GGA-PBEsol gives the (110) surface of YScAuAg (P4mm) (4.9 Å film) a surface energy of 1.15 J/m2. MACE-MPA-0 (machine-learned potential) gives a (10-10)-oriented surface of Ni₂AuCuSn₄ (P-3m1) (7.0 Å thick layer) a surface energy of 0.74 J/m2. r2SCAN+SOC predicts that a substitutional phosphorus impurity at the carbon site in Hf₂CSb (R-3m) (on 1 of 7 sublattice sites) has a density of states within about 0.4 eV of the Fermi level of 0.478 states/eV per atom. HSE06+D3 gives GaAlSe₃ (Cmc2₁) a lattice constant a of 3.776 Å, a lattice constant b of 19.78 Å, a lattice constant c of 6.175 Å, a density of 4.805 g/cm³, a mean distance to the nearest neighbour of 2.410 Å and a mean spacing of the layers of 9.890 Å. HSE gives a (101)-oriented surface of CaY₅Ru₄ (P4/mmm) (10.0 Å thick layer) a calculated band gap of 0.00 eV. rMS-RPBEl predicts that a neutral aluminum antisite on the scandium site (next to 4 Ag and 4 Al) in Sc₄AgAl₃ (Pmmm) (32-atom cell, chemical potentials of the pure elements) (remark: doubtful: it includes the strain energy of another functional's geometry) has a defect formation energy of 0.50 eV. r²SCAN gives Ta3MnRu2 (P4/mmm) a density of states within about 0.2 eV of the Fermi level of 0.797 states/eV per atom. HSE gives ordered KAlSe₀.₅S₀.₅Te (C2) (remark: doubtful: the cell and its end members may not have kept one structure) an energy of mixing from KAlSTe and KAlSeTe in the I212121 structure of -1.254 meV/atom.